First-principles data

MACE-MPA-0 (machine-learned potential) run on NbMnAs2 in P-3m1, (0001)-plane biaxial strain: +2% finished: total energy per atom referenced to zero strain = 2.423 meV per atom, average in-plane stress (σxx + σyy)/2 (tensile > 0) = 1.129 GPa
GGA-PBE run on NiPtTe2 in P-3m1, +0.75% axial strain in the [1-100] direction finished: volume = 20.4 Å^3/atom
MACE-MPA-0 (machine-learned potential) run on CuMgSrSb2 in P3m1 finished: E_form = -0.47 eV per atom
PET-OMat-S (machine-learned potential) run on AlCuPt in F-43m finished: incompressibility = 131 GPa
PET-OMat-S+D3(BJ) (machine-learned potential) run on ordered Sn0.75Ge0.75Si1.5N4 in P1, (010)-plane biaxial strain: -2.25% finished: total energy per atom referenced to zero strain = 13.42 meV per atom, average in-plane stress (σxx + σyy)/2 (tensile > 0) = -7.855 GPa
HSE06@PBE run on ordered GaP0.625As0.375 in Pm, +1.5% (100) biaxial strain, out-of-plane dimension fixed finished: calculated E_gap = 1.49 eV
GGA-PBEsol run on ordered Hf0.5Zr0.5NbO4 in Amm2 finished: volume = 10.6 Å^3/atom
HSE06+D3(BJ) run on B3PSb2 in P3m1, (0001)-plane biaxial strain: +2% finished: calculated minimum direct band gap = 1.357 eV